## the reaction RhO(Cp)* → RhO* + (Cp)* on Rh(100)
RPBE//rev-vdW-DF2 results
remark: a bond is so stretched that an adsorbate may be little more than its pieces
E_TS − E_IS, with the adsorbed reactant as initial state: 0.71 eV

## gas-phase reaction Sn(CH3O)(CH3)3 + CH3OH → Sn(CH3O)2(CH3)2 + CH4
ωB97X-D3(BJ) results
reaction entropy ΔS_r (298 K, 1 bar): -25.7 J/(mol K)
ZPE correction to ΔH_rxn: -2.3 kJ mol⁻¹

## cubic Y2O3 in Ia-3, Al on Y's site next to Al on Y's site, charge +1, spin 1/2, on the Y site with 6 O at a mean 2.28 Å and the Y site with 6 O at a mean 2.28 Å, about C1 symmetry, nucleus: O with 1 Al at 1.82 Å and 2 Y at 2.33 to 2.35 Å, 2.84 Å from the atom with the most spin
r2SCAN on HSE06 geometries results
remark: a lower, rearranged state exists
¹⁷O NQCC: -2.02 MHz
net spin within the atom's Voronoi cell: 0.106 electrons

## Ru(0001) surface with a 1/4 ML p(2×2) oxygen adlayer in hcp hollow sites, O atom (in C12H9Co2O6; bonded to C, and to Ru of the surface; O-C 1.28 Å, O-surface Ru 2.11 Å) of reacted dicobalt hexacarbonyl tert-butylacetylene (split into C12H9Co2O6 (on O and Ru) and H (on Ru)), surface concentration Γ = 0.57 nm⁻²
r2SCAN+rVV10 results
remark: other products may be lower
height z (z = 0 at the top heavy atom of the adsorbate-free surface): 0.9 angstrom

## 4H-SiC in P63mc, defect pair of an Al atom occupying a Si lattice site and a vanadium atom occupying a Si lattice site, 4H polytype, charge 0, on the Si site with 4 C at 1.89 to 1.90 Å and the Si site with 4 C at 1.88 to 1.89 Å, atom: C with 1 V at 1.88 Å, 2 Si at 1.88 Å and 1 Al at 2.03 Å, 1.9 Å from the defect
r2SCAN ΔSCF results
remark: such values missed their lab check
ΔE_B(C 1s) relative to the same site in the perfect lattice: -0.34 eV
C 1s BE shift referenced to the mean over C sites in the pristine host: -0.32 eV
initial-state contribution to the C 1s core-level shift relative to the same site in the perfect crystal: -0.02 eV
final-state contribution to the C 1s core-level shift relative to the same site in the perfect crystal: -0.32 eV

## vacuum-separated ZrO2 (001) slab containing 6 cation planes and constructed from the non-centrosymmetric orthorhombic structure (space group Pca2_1), polar axis along c, 2 H2O adsorbed on each surface and 1 H⁺ transferred from the positive to the negative surface per 27 Å² cell
LDA on r2SCAN+rVV10 geometries results
remark: not checked against measurements; rough, as the bare film leaves this phase
H2O adsorption energy per cell relative to the bare film (negative = favorable): -7.679 eV

## zinc-blende BN, interstitial Ga (Ga_i), ground-state configuration along the migration path
HSE06 results
remark: a rival form or path lies close; not checked against measurements
lowest principal value of the elastic dipole tensor for q = +1, E_F = E_VBM (positive = expansive): 40.0 eV
intermediate principal value of the force dipole tensor (elastic dipole, positive for dilation of the crystal) in the +1 charge state, E_F at the valence band top: 43.8 eV
largest elastic dipole eigenvalue at charge +1, Fermi energy at the valence-band maximum (positive if the lattice expands): 72.3 eV

## [HfCl3(H2O)4]⁺ dissolved in water, pent. bipyramidal, mult. = 1
ωB97M-V/SMD//B3LYP-D4 with no outer waters results
E(HOMO): -10.616 eV
E_LUMO (possibly a diffuse state): 0.376 eV
continuum solvation energy: -393.2 kJ mol⁻¹
electric dipole moment μ (centre-of-mass origin): 11.66 D